Calculated properties

At the r2SCAN ΔSCF on r2SCAN+rVV10 geometries level, a surface Hf atom (bonded to 5 O, and to 3 F of the adsorbate; 1.1 Å below the adsorbate-free surface's top heavy atom) beside intact adsorbed WF6 on bare monoclinic HfO2(001) (coverage 0.95 per nm²) (remark: its lab check passed, but had no case like this; the surface is metastable, as it has a lower form; its calibration, in a metal, may not carry over; at best metastable, as a reacted form is lower; a bond of the surface opens; less sure for a transition metal in a compound) shows a binding energy E_b of the hafnium 4f7/2 level with respect to the vacuum level of the surface without adsorbates (calibrated to one measured line) of 22.71 eV. At the r2SCAN level, a Zn atom (bonded to 4 O; 3.44 Å from the defect) at interstitial H (charge -1; as H on metal; nearest metals Zn at 1.7 Å, Zn at 1.7 Å, Ga at 2.6 Å, Ga at 3.0 Å and Zn at 3.4 Å) in non-crystalline Ga-Zn oxide of metal composition Ga:Zn = 1:1 (remark: such values missed their lab check; a learned potential made the glass; the structure isn't a minimum in HSE06; usually not the lowest form at this charge) shows a ⁶⁷Zn quadrupolar coupling constant C_Q of 20.9 MHz and an asymmetry η_Q of the quadrupole coupling tensor of 0.48. According to TASK, interstitial C near the interface of Al2O3 on 4H-SiC(0001) (4.4 Å into the amorphous Al2O3 from interface 2, the C face, (000-1), of 4H-SiC against Al2O3, bonded to 1 Al + 2 O at charge +2, bonded to 3 Al + 1 O at charge -2) (remark: one site in one model; a metastable level in HSE06; includes a wider rearrangement of the stack; not converged with the cell's size; the same calculation in HSE06 missed its lab check) has a (+2/+1) charge transition level above the VBM of 4H-SiC of 1.72 eV and a (+1/0) charge transition level above the VBM of 4H-SiC of 0.37 eV. At the r2SCAN+rVV10 level, the band of the torsion of OH bonded to Si (mixed with the antisymmetric Ru-C stretch of C bonded to O and Ru; one mode per cell) at the reacting site after the step Ru(chd)(CO)3 → Ru(chd)(CO)2* + CO (chd = 1,3-cyclohexadiene) on α-cristobalite SiO2(101) with 4.9 single silanols per nm² (1.6 nm² cell) (remark: the product may have lower forms) shows a contrib. of named motion to band of 46 %. According to optB88-vdW//rev-vdW-DF2, the reaction Al(N(CH3)2)2* + ZrCl4* → Al(N(CH3)2)2Cl* + ZrCl3* on Al-terminated D023-ZrAl3(110) (remark: this method puts whole depositions too far uphill) has a surface reaction energy ΔE, each adsorbate in its own cell of 0.34 eV. According to r2SCAN, ZrN in Fm-3m (in shear on (001) along [100], other stresses relaxed) (remark: this method missed its lab check) has an ideal shear strength (first maximum of the true stress) of 31.9 GPa and an ideal-strength-to-shear-modulus ratio of 0.252. At the r2SCAN level, Be on Ga's site next to interstitial H in β-Ga2O3 in C2/m (charge 0, on the Ga site with 4 O at 1.84 to 1.87 Å) (remark: such values missed their lab check) shows a defect-induced change in the 1s binding energy of one oxygen atom 1.1 Å from the center of the defect (initial-state model, relative to the perfect crystal) of 1.14 eV, a defect-induced change in the 1s binding energy of one oxygen atom 1.9 Å from the center of the defect (initial-state model, relative to the perfect crystal) of -0.57 eV, an initial-state O 1s core-level binding-energy shift relative to the perfect crystal, averaged over 2 atoms 2.3 Å from the defect center of -0.57 eV, an initial-state O 1s core-level binding-energy shift relative to the perfect crystal, averaged over 2 atoms 2.7 Å from the defect center of 0.09 eV, an initial-state O 1s core-level binding-energy shift relative to the perfect crystal, averaged over 2 atoms 3.6 Å from the defect center of 0.12 eV and a defect-induced change in the 1s binding energy of one oxygen atom 3.8 Å from the center of the defect (initial-state model, relative to the perfect crystal) of 0.23 eV. According to rev-vdW-DF2, the band of the Al-O stretch of OH bonded to two Al (the higher in wavenumber of 2 such; one mode per cell) at the reacting site after the step O-SiMe3* + TiCl4 → O-TiCl3* + SiMe3Cl (earlier: SiMe3(NMe2) binds at O-H and loses NMe2 as HNMe2) on hydroxylated α-Al2O3(0001), with 15.3 bridging OH per nm² (1.4 nm² cell) (remark: not checked against measurements; the product may have lower forms; less sure, as it couples to atoms that were held) has an infrared intensity I_⊥ (per cell, field perpendicular to the surface plane) of 2.9 km/mol. At the PBE0-D3(BJ) on r2SCAN+rVV10 geometries level, the reaction Zn-O + CH3OH → Zn-OCH3 + H-O of one molecule with one Zn-O bond in amorphous InGaZnO4 (at one 2.05 Å bond picked for a low transition state, with the attacked Zn bonded to 4 O, and the leaving O to 2 Ga and 2 Zn at angles of 99°, 113° and 126° to the bond) (remark: the same calculation in r2SCAN+rVV10 missed its lab check on reaction energies; a learned potential made the glass; other bonds change too; the search is unsure in glasses with a metal; the molecule falls apart with no barrier) shows a ΔE_rxn (vs. free molecule + empty glass, negative = favourable) of 0.73 eV. At the r2SCAN level, a Zn atom (bonded to 4 O; 3.92 Å from the defect) at an O vacancy (charge 0; the missing O was bonded to 2 In and 1 Zn; nearest metals Zn at 1.6 Å, In at 1.7 Å, In at 1.8 Å, In at 3.3 Å and Zn at 3.6 Å) in amorphous In-Zn oxide (In:Zn = 1:2) (remark: not checked against measurements; a learned potential made the glass; with the core hole its sign may differ) shows a Zn 1s binding energy shift in the initial-state approximation, relative to the Zn mean in the pristine film of 0.20 eV and an initial-state Zn 1s core-level shift (CLS) from the same atom's binding energy in the pristine structure of 0.07 eV. According to B2GP-PLYP-D3(BJ)//ωB97X-D3(BJ), the gas-phase dissociative ionization e⁻ + Cu(OH)(iPr-amd) → Cu(iPr-amd)⁺ + OH + 2 e⁻ (iPr-amd: N,N'-diisopropylacetamidinato) (remark: not checked against measurements) has a thermochemical threshold E_th(0 K) of 9.41 eV. According to r2SCAN with half a core hole, an O atom (neighbours Ga at 1.80 Å (which has 4 O), Ga at 1.83 Å (5 O), Zn at 2.07 Å (4 O)) in non-crystalline Ga-Zn oxide of metal composition Ga:Zn = 5:1 (pristine structure from quench run 4, 1 eV line broadening, absolute energy scale set by the measured peak of ZnO) (remark: such values missed their lab check; a learned potential made the glass) has an energy position of peak 5 of 5 in the O K-edge X-ray absorption near-edge structure of 546.7 eV. According to r2SCAN+rVV10 on rev-vdW-DF2 geometries, an ordered monolayer of the amine C12H27N (R-NH2 → RNH2*, R = dodecyl) on bare MgO(100) (3.25 molecules per nm², 2 per cell) (remark: this kind of calculation missed its lab check; such changes were mostly too negative) has a work function shift ΔΦ on coating (vacuum-level step, excluding band bending) of -1.39 eV. According to HISS, one N atom replacing one O atom in amorphous Ga-Zn oxide (Ga:Zn atomic ratio 1:2) (O site, d(Ga–O) = 1.86, 1.88 Å and d(Zn–O) = 1.96 Å in the defect-free cell) (remark: a learned potential made the glass; not checked against measurements, and a related check on crystals missed; one site in one model) has a ΔE for filling V_O with ½N2 (q = 0 → -1, E_F = E_CBM, negative if favorable) of -1.48 eV and a ΔE for filling V_O with ½N2 (q = +2 → -1, E_F = E_CBM, negative if favorable) of -3.22 eV. At the level of a mean-field microkinetic model on r2SCAN+rVV10//rev-vdW-DF2 (worse than guessing on published processes), thermal ALD of Ir on Ir(111) from Ir(CH2CHCH2)(CO)3, then N2O (doses: 10 Pa for 2 s then 100 Pa for 10 s, with 5 s purges) (remark: this model missed its lab check; the model has no sink for the precursor's carbon, so any that stays limits growth; unlimited, CVD-like growth from an endless supply of gas, with solid C favoured) shows a net Ir growth per cycle at 100 °C of 0.30 atoms/nm², a net Ir growth per cycle at 200 °C of 100 atoms/nm² and a net Ir growth per cycle at 400 °C of 220 atoms/nm². According to r2SCAN, polar orthorhombic (Pca21) ZrO2 with Sc on 3.12% of the cation sites and H on 1.56% of the anion sites (0 GPa, one Zr31ScO63H quasirandom supercell, spatially uniform +P to −P switching, tetragonal pathway) (remark: the same calculation in r2SCAN+rVV10 missed its lab check; real films switch at far lower fields) has an ideal coercive field from the steepest point of the switching energy profile, forward of 10.4 MV/cm and an intrinsic E_c from the steepest slope of the path (backward) of 9.7 MV/cm. At the HISS level, Se on As's site next to interstitial H in zinc-blende GaAs in F-43m (net spin 0 μB at charge +2 and 1 μB at charge +1, in a metastable form at charge +1) (remark: one charge is never the lowest (negative U); the pair isn't bound at some charges; from an extrapolated curve; such barriers missed their lab check, and real ones can be far lower) shows an E_b,n (classical, CC diagram, q = +2 before capture) of 0.06 eV. According to RPBE//rev-vdW-DF2, H2O(ads) on PF3-precovered Rh(111) with a PF3 areal density of 3.0 × 10^14 cm⁻² (in-plane cell area 1.01 nm²) (remark: the same calculation in rev-vdW-DF2 missed its lab check on clean surfaces) has a ΔE_ads (negative for stable adsorption) of -0.10 eV and an adsorption energy relative to that on the clean surface (positive = destabilized) of -0.02 eV. According to r2SCAN with semicore states, a Zn atom (bonded to 4 O at 1.89 to 2.00 Å) in amorphous oxide with a metal composition of In:Ga:Zn = 2:1:3 (melt-quench model no. 5, without defects) (remark: such values missed their lab check; a learned potential made the glass) has a ⁶⁷Zn quadrupolar coupling constant C_Q of -20.0 MHz. At the HSE06 ΔSCF on r2SCAN+rVV10 geometries level, a Cl atom (in Cl3Si; bonded to Si; one of 3 alike) of reacted SiCl4 (split into Cl3Si (on P) and Cl (on In)) on clean InP(110) surface (adsorbate coverage of 0.68 per nm²) (remark: not checked against measurements; other products may be lower) shows a Cl 2p3/2 BE shift (reference: Cl attached to Si in SiCl4 vapor) of -1.67 eV. At the HSE06 level, Be incorporated on the C sublattice in 4H-silicon carbide (4H polytype, charge +1, spin 3/2, on the quasi-cubic site of C, about C3v symmetry, nucleus: Si with 4 C at 1.87 to 1.89 Å, 4.79 Å from the atom with the most spin, mean of 6 alike) (remark: this charge is never the stable one) shows an integrated spin magnetization in the atom's Voronoi volume of 0.013 electrons, a s-orbital spin population in the atom's PAW sphere of 0.001 electrons, a l = 1 component of the spin population in the atom's PAW sphere of 0.006 electrons and a N_d↑ − N_d↓ in the atom's PAW sphere of 0.004 electrons. At the r2SCAN level, an O atom (bonded to 3 Ga; 3.74 Å from the defect) at an O vacancy holding two H (charge +2; as one H on metal and a hydroxyl; the missing O was bonded to 2 Ga and 1 Zn; nearest metals Ga at 1.9 Å, Ga at 2.2 Å, Zn at 2.6 Å, Ga at 3.0 Å and Ga at 3.6 Å) in amorphous oxide with a metal composition of In:Ga:Zn = 1:4:1 (remark: not checked against measurements; a learned potential made the glass; without the cell's charged background, about 0.2 eV higher per unit of positive charge; with the core hole its sign may differ) shows an O 1s binding energy shift in the initial-state approximation, relative to the O mean in the pristine film of 0.59 eV and an initial-state O 1s core-level shift (CLS) from the same atom's binding energy in the pristine structure of 0.02 eV. At the PBEsol on HSE06 geometries level, Be incorporated on the Ga sublattice next to a Ga-site vacancy in gallium nitride (GaN) (q = -1, S = 3/2, approximately C1 symmetry) shows a total beryllium spin population of 0.00 electrons, a total gallium spin population of 0.02 electrons and a total nitrogen spin population of 2.98 electrons. According to PBEsol, the band of the Si-H stretch of SiH bonded to three Si (one mode per cell) beside the reacting site before the step SiH3CH3(g) → SiH2CH3* + H* (at two bonded surface atoms (bare Si and bare Si)) on otherwise H-covered Si(110) (1.3 nm² cell) (remark: not checked against measurements; rough, from few k-points) has an in-plane IR intensity per cell (x + y) of 54 km/mol. At the RPBE on r2SCAN geometries level, Ru migration by the interstitial mechanism in Ta2C in P-3m1 (remark: not checked against measurements) shows a migration energy in the (001) plane of 2.91 eV and an upper bound on the migration barrier for three-dimensional diffusion of 3.57 eV. At the r2SCAN+rVV10 level, a short-circuited Co(0001)/wurtzite Al0.67Sc0.33N(0001)/Co(0001) capacitor (film thickness 8 cation layers, ordered zigzag chains of the minor cation, hcp Co constrained to the film's in-plane lattice, abrupt junctions, one domain) (remark: not checked against measurements; an electrode reconstructed) shows an electric field in the film perpendicular to the interfaces (positive in the polarisation direction) of 0.7 MV/cm. According to r2SCAN+rVV10, the reaction Al-N + CH3OH → Al-OCH3 + H-N of one molecule with one Al-N bond in amorphous AlN (at one 1.92 Å bond picked as typical, with the attacked Al bonded to 4 N, and the leaving N to 4 Al at angles of 102°, 106° and 124° to the bond) (remark: this method missed its lab check on reaction energies; a learned potential made the glass; other bonds change too; the search is unsure in glasses with a metal; the molecule falls apart with no barrier; the attacked bond doesn't fully break) has a ΔE_rxn (vs. free molecule + empty glass, negative = favourable) of 4.58 eV. At the ωB97M-V//ωB97X-D3(BJ) level, the product complex of the gas-phase ligand exchange NbF5 + In(CH3)3 → Nb(CH3)F4 + In(CH3)2F (singlet) (remark: not checked against measurements) shows an enthalpy relative to the separated reactants at 298 K of -105.5 kJ/mol. At the r2SCAN on HSE06 geometries level, Ca incorporated on the Y sublattice next to Ge incorporated on the Y sublattice in cubic yttria in Ia-3, #206 (charge +2, spin 1, on the Y site with 6 O at a mean 2.28 Å and the Y site with 6 O at a mean 2.28 Å, about C1 symmetry, nucleus: Ge with 4 O at 1.78 to 1.80 Å, part of the defect, 2.91 Å from the atom with the most spin) (remark: the isotropic part lacks core polarization) shows a ⁷³Ge Fermi contact hyperfine interaction of 1.28 MHz and a ⁷³Ge dipolar hyperfine constant T (A∥ = a_iso + 2T) of -0.03 MHz. At the ωB97M(2) with measured sublimation enthalpies and rev-vdW-DF2's formation energy of the solid level, the reaction Ni(CH2CHCH2)Cp(g) + 4 SiH2I2(g) → NiSi2(s) + CpH(g) + 2 SiI4(g) + 3/2 C2H2(g) + 9/2 H2(g) (remark: the same calculation in ωB97M-V missed its lab check) shows a reaction enthalpy ΔH at T = 298 K of 2.52 eV. At the r2SCAN with semicore states level, an O atom (bonded to 3 In and 1 Zn at 2.05 to 2.40 Å) in amorphous oxide with a metal composition of In:Ga:Zn = 5:1:3 (melt-quench model no. 5, without defects) (remark: such values missed their lab check; a learned potential made the glass; the sign means little, as η is near 1) shows a ¹⁷O QCC (C_Q) of 1.87 MHz. At the r2SCAN level, H interstitial in amorphous In-Ga-Zn-O (In:Ga:Zn = 2:1:2) (number of atoms: 161, sample index: 1, Fermi level: CBM, reference: ½H2) (remark: a learned potential made the glass; the activation energy is too high, to judge by measurements) shows a ΔE_f(min) + ΔE_m(long-range) for charge state +1 of -0.08 eV.